Compound  Space group  System  Theory  Remark  Result
interstitial H in amorphous Sn-Zn oxide (Sn:Zn = 2:1)  -  -  HSE06 (relaxed in HSE06)  a learned potential made the glass; not checked against measurements; in r2SCAN it would probably ionise first at most sites; a larger cell would probably lower r2SCAN's barrier at some sites  standard deviation of the minimum single-jump activation energy across sites (H hopping among metals, charge -1) 0.30 eV
a Ga vacancy near the interface of pseudomorphic Al0.5Ga0.5N on GaN(0001)  -  1.0 Å into the GaN from interface 1, the Ga face, (0001), of GaN against Al0.5Ga0.5N, at a site bonded to 4 N  HSE06  one site in one model; the defect moves or rebonds away from this site  spin-only total magnetic moment of the supercell, charge state +3 0.00 μ_B; smallest N-N interatomic distance across the vacant site (charge state +3) 1.53 Å
amorphous indium gallium zinc oxide with an atomic ratio of In:Ga:Zn = 1:3:2  -  O atom (bonded to 2 Ga and 1 Zn; 2.91 Å from the defect) at interstitial H (charge +1; as a hydroxyl; nearest metals Ga at 2.4 Å, Zn at 2.6 Å, In at 3.0 Å, Ga at 3.1 Å and Zn at 3.3 Å)  LAK on r2SCAN geometries  such values missed their lab check; a learned potential made the glass  oxygen-17 quadrupolar coupling C_Q 4.76 MHz
antipolar orthorhombic (Pbca) HfO2 with Al on 3.12% of the cation sites and H on 1.56% of the anion sites  -  stress-free, one quasi-random Hf31AlO63H cell  LDA  not checked against measurements  theoretical bandgap (counting any defect levels) 4.15 eV
2×2-reconstructed InN(0001) with N adatoms and H termination outside the reaction site  -  reaction Cl* → Cl(g) (desorption of a radical) at a surface In atom, 1.30 nm² simulation cell  rev-vdW-DF2//r2SCAN+rVV10  not checked against measurements  energy cost of desorption 3.77 eV
quartz-type GeO2  -  Hf_Ge–Al_Ge pair, charge 0, spin 1/2, about C1 symmetry, nucleus: Hf with 4 O at 1.91 to 2.03 Å, part of the defect, 2.03 Å from the atom with the most spin  r2SCAN on HSE06 geometries  HSE06, which gave the structure, may spread the hole too far  ∫(ρ↑ − ρ↓) dV over the atom's Voronoi cell -0.007 electrons
COOH adsorbed on Mo(110) precovered with 1.7 C6H6 per nm²  -  1.75 nm² cell  r2SCAN+rVV10//rev-vdW-DF2  the same calculation in rev-vdW-DF2 missed its lab check on clean surfaces; the clean surface's cell may differ in width  change in E_ads with respect to the pristine surface (positive = less strongly bound) 0.01 eV
SiC  P6_3mc  wurtzite phase, under uniaxial tensile stress in the [2-1-10] direction  RPBE  not checked against measurements  engineering tensile strain at peak stress 27.5 %
wurtzite GaN  P63mc  In on Ga's site next to a vacancy of N, charge 0, spin 1/2, about Cs symmetry, nucleus: Ga with 4 N at 1.93 to 1.95 Å, 3.14 Å from the atom with the most spin  HSE06  -  ⁶⁹Ga quadrupole coupling constant 3.06 MHz; quadrupole asymmetry parameter 0.82; ∫(ρ↑ − ρ↓) dV over the atom's Voronoi cell 0.012 electrons; s-projected spin magnetization within the atom's PAW sphere 0.004 electrons; spin-up minus spin-down p occupation in the atom's PAW sphere 0.006 electrons; d-orbital spin population in the atom's PAW sphere 0.002 electrons
uncharged aqueous species [WO(C6H4O2)(OH)(H2O)2]  -  distorted octahedral, doublet, ligand bound by 2 phenolic O; ligand, in any protonation state: catecholate  ωB97M-V/SMD//B3LYP-D4 with no outer waters  -  lowest Wiberg bond order from W to the ligand's phenolic O 0.58; highest Wiberg bond order from W to the ligand's phenolic O 0.69; W–O(oxo) Wiberg bond order 1.76; W–OH Wiberg bond index 0.73; minimum W–water Wiberg bond order 0.20; largest Wiberg index between tungsten and any aqua ligand 0.34
otherwise chlorine-terminated Ge(001) 2x1 surface  -  reaction GeCl4(g) → GeCl3* + Cl* (dissociative adsorption) at the two atoms of one dimer (bare Ge and bare Ge), 2.56 nm² simulation cell  HSE06-D3(BJ)//r2SCAN+rVV10 with a ωB97M-V cluster correction  r2SCAN+rVV10 missed its lab check on barriers  surface reaction barrier from the adsorbed reactant, E_act 0.80 eV; saddle-point energy relative to the separated reactants 0.00 eV; ΔE‡_rev 1.93 eV; Ea,overall (largest energy increase from any state to a later one) 0.80 eV
amorphous SiO2 on β-Ga2O3(001)  -  model's 24 O atoms bonded to four Ga in the β-Ga2O3 in a stack  PBEsol on HSE06 geometries  atoms' shifts narrowly missed their lab check; one small model of the interface  mean initial-state O 1s binding-energy shift (relative to the mean line inside the β-Ga2O3) 0.32 eV; lowest initial-state O 1s binding-energy shift (relative to the mean line inside the β-Ga2O3) -0.23 eV; highest initial-state O 1s binding-energy shift (relative to the mean line inside the β-Ga2O3) 0.89 eV
CuAu-I Ga0.5Al0.5As  -  Pb_Al defect, ordered phase of the alloy  DD-RSH-CAM  spin-orbit coupling matters here, and is left out; this method missed its lab check  Ec − ε(−1/0) 0.17 eV
Si(111), with one H on each top Si atom  -  etch step (*Si)GeCl3 + HF(g) + H2O(g) → *SiH + GeCl3F(g) + H2O(g) (HF breaking the last Ge-Si back bond, with H2O as the proton's relay), 1.15 nm² cell  RPBE//r2SCAN+rVV10  r2SCAN+rVV10 missed its lab check on barriers  E(TS) − E(adsorbed reactants) 2.92 eV; relative TS energy (separated reactants = 0) 2.61 eV; reverse barrier height measured from the adsorbed product state 2.66 eV
C2H6* → 2 CH3* on Al-terminated Ni2Al3(10-11)  -  -  rev-vdW-DF2  not checked against measurements  reaction energy at infinite separation of the adsorbed species -0.83 eV
zinc-blende SiGe  F-43m  Cd on Si's site, an ordered alloy, charge 0, spin 1, about C3v symmetry, nucleus: Si with 4 Ge at 2.38 to 2.41 Å, 2.38 Å from the atom with the most spin, mean of 6 alike  HSE06  the ground state is unsure; probably depends on the cell's size; the isotropic part lacks core polarization  smallest-magnitude principal value of the ²⁹Si hyperfine tensor 1.81 MHz; intermediate-magnitude principal value of the ²⁹Si hyperfine tensor 2.32 MHz; largest-magnitude principal value of the ²⁹Si hyperfine tensor -4.00 MHz